Computed values

At the PBEsol0 level, cubic La<sub>4</sub>Pt<sub>4</sub>Bi<sub>3</sub>Sb (space group #215) (remark: doubtful: it includes the strain energy of another functional's geometry) shows an excess enthalpy over a mechanical mixture of F-43m LaPtBi and F-43m LaPtSb of 4.242 meV per atom.